With DFT (LDA), we obtain for GaInO6Sc2 in #164 (+2% biaxial strain in the (0001) plane, other dimensions held) a strain energy Es of 13.48 meV per atom and an avg. in-plane stress (+ = tension) of 9.007 GPa.
Calculations on ordered Ge0.25Si0.75O2 in #5 (-1.2% biaxial strain in the (001) plane) with rigid-ion Morse (force field) yield a strain energy Es of 0.594 meV per atom and an avg. in-plane stress (+ = tension) of -0.572 GPa.
With DFT-r2SCAN, we obtain for GeSiSn in #44 (+2% uniaxial strain along [100]) a strain energy Es of 3.295 meV per atom and a σ_uniaxial (tensile > 0) of 2.113 GPa.
With DFT-PBE, we obtain for wurtzite BeSe (-3% biaxial strain in the (0001) plane) a strain energy Es of 18.75 meV per atom and an avg. in-plane stress (+ = tension) of -4.970 GPa.